1. the product complex of the gas-phase ligand exchange MoI4 + AlH3 → MoHI3 + AlH2I, triplet: ωB97X-D3(BJ) Mayer bond order for the additional inter-reactant I-Al bond 0.62, Hirshfeld charge of the first reactant fragment 0.03 e, excess of spin-up over spin-down electrons on the first reactant's atoms 1.94